According to SevenNet-l3i5+D3(BJ) (machine-learned potential), monoclinic In2SiGeO7 (space group Cm) has a mean atomic volume of 12.7 Å³/atom.

At the PBEsol level, monoclinic ordered Cd0.6Hg0.2Zn0.2Te (space group Cm) shows an average electron effective mass of 0.04 m_e.

According to EAM (force field), cubic intermetallic FeMo3 (space group Fm-3m) has a shear modulus (VRH average) of 104.9 GPa, a modulus of elasticity (Hill average) of 269.0 GPa, a maximum phonon frequency at Γ (simulation cell) of 243.2 1/cm, a mixing enthalpy (reference states: Mo and Fe, both in space group Im-3m) of -28.10 meV atom⁻¹, a ν_VRH of 0.282 and a longitudinal wave velocity of the polycrystalline aggregate of 5.963 km/s.

At the r2SCAN level, a neutral chromium vacancy defect in C15 Cr2Nb (24-atom cell, Nb-rich growth conditions) shows a ΔE_f of 2.91 eV.